Computed values

hydroxylated α-cristobalite SiO₂(101) with 4.9 single silanols per nm², reaction O-SiMe3* + Hf(NEtMe)4 → O-Hf(NEtMe)3* + SiMe3(NEtMe) (inhibitor's displacement; following O-H* + SiMe3(NMe2) → O-SiMe3* + HNMe2; the grafted Si is bonded to one O of the surface), cell cross-section 1.63 nm² parallel to the surface / r2SCAN+rVV10 (remark: not checked against measurements; includes a rearrangement after desorption; other bonds change too) / desorption energy of the gaseous product -1.03 eV
Cl-terminated Si(001)-(2×1), reaction Si2H6(g) + Cl* → SiH3* + SiH3Cl(g) (exchange with a surface group; the two bonds swap partners) at a surface Si atom, cell cross-section 2.36 nm² parallel to the surface / RPBE//r2SCAN+rVV10 (remark: not checked against measurements; includes a rearrangement after desorption) / desorption energy of the gaseous product -1.18 eV
hydroxylated monoclinic HfO2(001), with 7.6 bridging OH per nm², etch step *Hf + *OH + HF(g) → *Hf-F + H2O(g) (HF turning OH into H2O), 1.06 nm² cell / rev-vdW-DF2//r2SCAN+rVV10 (remark: not checked against measurements; a better way to the gas may need less) / desorption energy of the gaseous product 0.56 eV